1. orthorhombic Au1 La1 Y1 (space group No. 62): PBEsol, quasi-harmonic to first order αL (directional mean, 300 K, PBEsol) 13.4 ×10⁻⁶ K⁻¹, average linear thermal expansion coefficient from 300 to 1000 K calculated with PBEsol 13.9 ×10⁻⁶ K⁻¹, PBEsol Grüneisen parameter γ at room temperature 1.49, isochoric thermal pressure coefficient at room temperature calculated with the PBEsol functional 2.28 MPa/K
2. marcasite-type RuP2 (space group Pnnm): PBEsol, quasi-harmonic to first order αL (directional mean, 300 K, PBEsol) 4.8 ×10⁻⁶ K⁻¹, average linear thermal expansion coefficient from 300 to 1000 K calculated with PBEsol 5.6 ×10⁻⁶ K⁻¹, PBEsol Grüneisen parameter γ at room temperature 1.21
3. hexagonal Bi3 Si1 Th5 (space group No. 193): PBEsol, quasi-harmonic to first order αL (directional mean, 300 K, PBEsol) 9.5 ×10⁻⁶ K⁻¹, average linear thermal expansion coefficient from 300 to 1000 K calculated with PBEsol 9.7 ×10⁻⁶ K⁻¹, PBEsol Grüneisen parameter γ at room temperature 1.68, isochoric thermal pressure coefficient at room temperature calculated with the PBEsol functional 2.42 MPa/K
4. tetragonal Ge1 Ho1 Pd5 (space group No. 123): PBEsol, quasi-harmonic to first order αL (directional mean, 300 K, PBEsol) 11.7 ×10⁻⁶ K⁻¹, average linear thermal expansion coefficient from 300 to 1000 K calculated with PBEsol 12.0 ×10⁻⁶ K⁻¹, PBEsol Grüneisen parameter γ at room temperature 2.17, isochoric thermal pressure coefficient at room temperature calculated with the PBEsol functional 5.27 MPa/K
5. cubic Lu1 Ni2 Pb1 (space group No. 225): PBEsol, quasi-harmonic to first order αL (directional mean, 300 K, PBEsol) 17.9 ×10⁻⁶ K⁻¹, PBEsol Grüneisen parameter γ at room temperature 2.55, isochoric thermal pressure coefficient at room temperature calculated with the PBEsol functional 6.38 MPa/K
6. hexagonal La1 Ni1 Sb1 (space group No. 194): PBEsol, quasi-harmonic to first order αL (directional mean, 300 K, PBEsol) 10.2 ×10⁻⁶ K⁻¹, average linear thermal expansion coefficient from 300 to 1000 K calculated with PBEsol 10.8 ×10⁻⁶ K⁻¹, PBEsol Grüneisen parameter γ at room temperature 1.49, isochoric thermal pressure coefficient at room temperature calculated with the PBEsol functional 2.63 MPa/K
7. tetragonal B2 Be2 Nb1 (space group No. 139): PBEsol, quasi-harmonic to first order αL (directional mean, 300 K, PBEsol) 7.0 ×10⁻⁶ K⁻¹, average linear thermal expansion coefficient from 300 to 1000 K calculated with PBEsol 9.4 ×10⁻⁶ K⁻¹, PBEsol Grüneisen parameter γ at room temperature 1.43, isochoric thermal pressure coefficient at room temperature calculated with the PBEsol functional 4.50 MPa/K, a-axis thermal expansion coefficient at room temperature (PBEsol) 7.5 ×10⁻⁶ K⁻¹, PBEsol linear thermal expansion coefficient along the b axis at room temperature 7.5 ×10⁻⁶ K⁻¹
8. antiperovskite Sm₃SnC: PBEsol, quasi-harmonic to first order αL (directional mean, 300 K, PBEsol) 7.7 ×10⁻⁶ K⁻¹, average linear thermal expansion coefficient from 300 to 1000 K calculated with PBEsol 8.2 ×10⁻⁶ K⁻¹, PBEsol Grüneisen parameter γ at room temperature 1.17
9. rhombohedral Hf3 N1 Zr3 (space group No. 146): PBEsol, quasi-harmonic to first order αL (directional mean, 300 K, PBEsol) 6.5 ×10⁻⁶ K⁻¹, average linear thermal expansion coefficient from 300 to 1000 K calculated with PBEsol 7.1 ×10⁻⁶ K⁻¹, PBEsol Grüneisen parameter γ at room temperature 1.20
10. cubic Si1 Zr1 (space group No. 225): PBEsol, quasi-harmonic to first order αL (directional mean, 300 K, PBEsol) 6.8 ×10⁻⁶ K⁻¹, average linear thermal expansion coefficient from 300 to 1000 K calculated with PBEsol 7.6 ×10⁻⁶ K⁻¹, PBEsol Grüneisen parameter γ at room temperature 1.27, isochoric thermal pressure coefficient at room temperature calculated with the PBEsol functional 2.45 MPa/K [experiment: Si1 Zr1 (phase not stated): linear thermal expansion coefficient = 8.3 10⁻⁶/K]
11. trigonal Ir2 P2 Pa1 (space group No. 164): PBEsol, quasi-harmonic to first order αL (directional mean, 300 K, PBEsol) 6.4 ×10⁻⁶ K⁻¹, average linear thermal expansion coefficient from 300 to 1000 K calculated with PBEsol 6.9 ×10⁻⁶ K⁻¹, PBEsol Grüneisen parameter γ at room temperature 1.73, isochoric thermal pressure coefficient at room temperature calculated with the PBEsol functional 3.87 MPa/K
12. orthorhombic Ru3 Si5 Y2 (space group No. 72): PBEsol, quasi-harmonic to first order αL (directional mean, 300 K, PBEsol) 7.7 ×10⁻⁶ K⁻¹, average linear thermal expansion coefficient from 300 to 1000 K calculated with PBEsol 8.4 ×10⁻⁶ K⁻¹, PBEsol Grüneisen parameter γ at room temperature 1.66, isochoric thermal pressure coefficient at room temperature calculated with the PBEsol functional 3.84 MPa/K
13. 2H-AlP: PBEsol, quasi-harmonic to first order αL (directional mean, 300 K, PBEsol) 2.9 ×10⁻⁶ K⁻¹, average linear thermal expansion coefficient from 300 to 1000 K calculated with PBEsol 4.0 ×10⁻⁶ K⁻¹, PBEsol Grüneisen parameter γ at room temperature 0.45 [experiment: AlP (F-43m): linear thermal expansion coefficient = 4.5 10⁻⁶/K (300 K)]
14. tetragonal Li1 Rb1 S1 (space group No. 129): PBEsol, quasi-harmonic to first order αL (directional mean, 300 K, PBEsol) 29.6 ×10⁻⁶ K⁻¹, PBEsol Grüneisen parameter γ at room temperature 1.36
15. tetragonal B4 C4 Pa1 Pr1 (space group No. 83): PBEsol, quasi-harmonic to first order αL (directional mean, 300 K, PBEsol) 4.9 ×10⁻⁶ K⁻¹, average linear thermal expansion coefficient from 300 to 1000 K calculated with PBEsol 6.4 ×10⁻⁶ K⁻¹, PBEsol Grüneisen parameter γ at room temperature 1.14
16. orthorhombic Cd1 Pb1 Tl1 Y1 (space group No. 47): PBEsol, quasi-harmonic to first order αL (directional mean, 300 K, PBEsol) 19.2 ×10⁻⁶ K⁻¹, PBEsol Grüneisen parameter γ at room temperature 2.02, isochoric thermal pressure coefficient at room temperature calculated with the PBEsol functional 3.33 MPa/K
17. tetragonal Ag4 In1 Pd1 Zn4 (space group No. 99): PBEsol, quasi-harmonic to first order αL (directional mean, 300 K, PBEsol) 21.8 ×10⁻⁶ K⁻¹, PBEsol Grüneisen parameter γ at room temperature 2.85, isochoric thermal pressure coefficient at room temperature calculated with the PBEsol functional 7.36 MPa/K
18. tetragonal B2 Co5 Mg2 Si1 (space group No. 127): PBEsol, quasi-harmonic to first order αL (directional mean, 300 K, PBEsol) 9.1 ×10⁻⁶ K⁻¹, average linear thermal expansion coefficient from 300 to 1000 K calculated with PBEsol 10.6 ×10⁻⁶ K⁻¹, PBEsol Grüneisen parameter γ at room temperature 1.64, isochoric thermal pressure coefficient at room temperature calculated with the PBEsol functional 5.48 MPa/K
19. cubic La4 Sb3 (space group No. 220): PBEsol, quasi-harmonic to first order αL (directional mean, 300 K, PBEsol) 10.9 ×10⁻⁶ K⁻¹, average linear thermal expansion coefficient from 300 to 1000 K calculated with PBEsol 11.4 ×10⁻⁶ K⁻¹, PBEsol Grüneisen parameter γ at room temperature 1.45, isochoric thermal pressure coefficient at room temperature calculated with the PBEsol functional 1.93 MPa/K
20. trigonal Br3 Li2 Na1 (space group No. 164): PBEsol, quasi-harmonic to first order αL (directional mean, 300 K, PBEsol) 49.6 ×10⁻⁶ K⁻¹, PBEsol Grüneisen parameter γ at room temperature 2.05
21. hübnerite (MnWO₄): PBEsol, quasi-harmonic to first order αL (directional mean, 300 K, PBEsol) 8.6 ×10⁻⁶ K⁻¹, average linear thermal expansion coefficient from 300 to 1000 K calculated with PBEsol 9.6 ×10⁻⁶ K⁻¹, PBEsol Grüneisen parameter γ at room temperature 1.17, isochoric thermal pressure coefficient at room temperature calculated with the PBEsol functional 3.33 MPa/K [experiment: linear thermal expansion coefficient = 7.7 10⁻⁶/K]
22. hexagonal Cl6 Er1 Pm1 (space group No. 174): PBEsol, quasi-harmonic to first order αL (directional mean, 300 K, PBEsol) 20.6 ×10⁻⁶ K⁻¹, PBEsol Grüneisen parameter γ at room temperature 1.40
23. tetragonal Bi1 Pb2 Tl1 (space group No. 123): PBEsol, quasi-harmonic to first order αL (directional mean, 300 K, PBEsol) 27.1 ×10⁻⁶ K⁻¹, PBEsol Grüneisen parameter γ at room temperature 2.67, isochoric thermal pressure coefficient at room temperature calculated with the PBEsol functional 3.71 MPa/K
24. trigonal Ag1 Br2 Cl1 Li2 (space group No. 164): PBEsol, quasi-harmonic to first order αL (directional mean, 300 K, PBEsol) 46.1 ×10⁻⁶ K⁻¹, PBEsol Grüneisen parameter γ at room temperature 2.30, isochoric thermal pressure coefficient at room temperature calculated with the PBEsol functional 4.54 MPa/K